Computed values

Within RPBE + defect scattering theory, the rearranged defect that started as C on the Nb site in Nb$_3$Al (Pm$\bar{3}$n, no. 223) (remark: not checked against measurements; the lattice has imaginary phonons in one or more functionals; may not be converged with the cell's size; a host atom left its site as it relaxed; may depend on the cell's size) is found to have a residual resistivity per atomic percent in the dilute limit of 62.3 μΩ cm per at.%.
Within r2SCAN + defect scattering theory, one excess Si atom in RhSi (P2$_1$3, no. 198) (on a Rh site, having kicked out the Rh atom) (remark: not checked against measurements; only the initial slope, as a whole at.% may add far less; may not be converged with the cell's size; a host atom left its site as it relaxed) is found to have a residual resistivity per atomic percent in the dilute limit of 668 μΩ cm per at.%.
Within PBEsol + defect scattering theory, a complex of a B interstitial defect and a W vacancy in WSi$_2$ (I4/mmm, no. 139) (in a hole beside the vacant site) (remark: not checked against measurements; only the initial slope, as a whole at.% may add far less) is found to have a Δρ$_0$,avg/c in the dilute limit of 318 μΩ cm per at.%.
Within r2SCAN + defect scattering theory, a complex of a Cr interstitial defect and a Co vacancy in CoSi$_2$ (Fm$\bar{3}$m, no. 225) (in a hole beside the vacant site) (remark: not checked against measurements; it's magnetic in only some functionals) is found to have a residual resistivity per atomic percent in the dilute limit of 19.0 μΩ cm per at.%.